Within ωB97X-D3(BJ), the first-order saddle point on the gas-phase ligand-exchange pathway from InF3 + SiH2Cl2 to InHF2 + SiHCl2F (singlet pathway) is found to have a length of the In-F bond being cleaved of 2.04 angstrom, a Mayer bond order for the In-F bond being cleaved of 0.49, a length of the Si-H bond being cleaved of 1.58 angstrom, a Mayer bond order for the Si-H bond being cleaved of 0.64, a r(In–H) for the bond being formed of 1.94 angstrom and a Mayer bond order of the developing indium–hydrogen bond of 0.31.